First-principles data

formula, symmetry, system, functional, remark, result
NpS2, P4/nmm, -, HSE06, -, net spin moment 1.28 μB per atom
La3C2, R-3m, 5 GPa, PET-MAD-S 1.6 (machine-learned potential), -, V/N 22.2 Å^3/atom
ordered Ag2ZnSn0.5Si0.5O4, P1, -2.4% equibiaxial strain in (100), evGW0@r2SCAN, -, calculated E_gap 1.59 eV
AgCuCl6, R-3, at 1.5 GPa, PBEsol+U, -, "near-Fermi-level density of states (DOS, window half-width ≈ 0.2 eV) 0.944 states/eV per atom"
PdAg2CuIn2, P3m1, -, r²SCAN, -, "near-Fermi-level density of states (DOS, window half-width ≈ 0.2 eV) 0.250 states/eV per atom"
Fe3Cu4, R3, +1.5% equibiaxial strain in (10-10), PBEsol, -, "near-Fermi-level density of states (DOS, window half-width ≈ 0.2 eV) 0.798 states/eV per atom; DOS spin polarization near EF -51.70 %; maximum local spin moment 2.373 μB; ⟨σ∥⟩ (tension positive) 4.304 GPa"
Y4CdAuZn2, Pmm2, -, HSEsol, -, "near-Fermi-level density of states (DOS, window half-width ≈ 0.2 eV) 0.502 states/eV per atom"
NbCo, R-3m, -, r²SCAN, -, "near-Fermi-level density of states (DOS, window half-width ≈ 0.2 eV) 0.878 states/eV per atom; average electron speed at the Fermi level 4.403 10⁵ m/s; DOS spin polarization near EF -8.84 %; maximum local spin moment 1.683 μB; energy difference ΔE with respect to the Pmma phase 250.1 meV per atom"
Mg2MnBr6, R-3, -, HSE06, -, net spin moment 0.56 μB per atom
In3Ga2As3Sb2, I-4m2, -1.6% uniaxial strain along [100], sX-LDA, -, calculated E_gap 0.00 eV
HfFe2, Fd-3m, parallel spins, PBEsol, -, V/N 13.5 Å^3/atom
Ti8SiC3, R-3m, -, rMS-RPBEl, -, "near-Fermi-level density of states (DOS, window half-width ≈ 0.4 eV) 0.694 states/eV per atom"
SrTiV2O8, C2/m, -, PBEsol, -, conduction-band effective mass 1.09 m₀
ordered Cd0.25Hg0.75Te, I-42m, +2% equibiaxial strain in (100), PBEsol, -, energy difference ΔE with respect to the unstrained lattice 3.054 meV per atom; ⟨σ∥⟩ (tension positive) 0.723 GPa
Ti3VS3Se5, P3m1, -, rev-vdW-DF2, -, net spin moment 0.05 μB per atom
Pb2CdSnSe2S2, Pm, -, PET-MAD-S 1.6 (machine-learned potential), -, V/N 25.9 Å^3/atom
Sc6AgTeSe, P-62m, -, r²SCAN, -, "near-Fermi-level density of states (DOS, window half-width ≈ 0.4 eV) 0.970 states/eV per atom"
RuCo4, I4/m, -, PBEsol, -, enthalpy of formation 0.11 eV/atom
In2ScAl5N8, Cm, -, evGW0@r2SCAN, -, calculated lowest direct band-gap energy E_dir 3.557 eV
Fe2Co3PdNi2, Cmmm, -, EAM (force field), -, lowest zone-centre optic mode frequency (negative when imaginary) 104.6 1/cm
Co6Al, R-3, -, r²SCAN, -, enthalpy of formation -0.10 eV/atom
ZnGaSbS, R3m, -, PET-OMat-S (machine-learned potential), without LO-TO splitting, top zone-centre optical mode 286 1/cm
Ca4SnGeSe6, C2/m, -, r²SCAN, -, enthalpy of formation -1.61 eV/atom
WMn4Al, F-43m, -, HSE03, doubtful, bulk modulus 92 GPa
CdPb3S3Se, Pmmm, -, PET-MAD-S 1.6 (machine-learned potential), -, V/N 25.9 Å^3/atom
Mg2Pb3GeSn2Te8, C2/m, -, PBEsol, -, calculated E_gap 0.17 eV
Sr2Ca2SbBiO, I4mm, -, SevenNet-0+D3(BJ) (machine-learned potential), -, single-crystal elastic constant C44 15.47 GPa; Hill-averaged Poisson ratio 0.305; longitudinal sound speed in the polycrystalline material 3.624 km/s; isotropic aggregate VS 1.919 km/s; Debye temperature (elastic) 211.6 K
Sc2BC2, I4/mmm, -0.75% biaxial strain in the (001) plane, PBEsol, -, V/N 11.4 Å^3/atom
MnFe7, Im-3m, -, AM05, -, "near-Fermi-level density of states (DOS, window half-width ≈ 0.2 eV) 1.129 states/eV per atom; DOS spin polarization near EF 51.12 %; maximum local spin moment 2.098 μB"
Ga2AlN2P, P3m1, -, PET-OMat-S (machine-learned potential), without LO-TO splitting, top zone-centre optical mode 607 1/cm
BeCu2GeSe4, Ama2, -, MACE-MPA-0 (machine-learned potential), -, G_VRH 19.85 GPa; Hill-averaged Young's modulus 53.36 GPa; Hill-averaged Poisson ratio 0.344; longitudinal sound speed in the polycrystalline material 4.017 km/s; isotropic aggregate VS 1.959 km/s; Debye temperature (elastic) 237.3 K
LiScSn2O6, R3, -, LDA, doubtful, mh* (harmonic average over directions) 3.363 m₀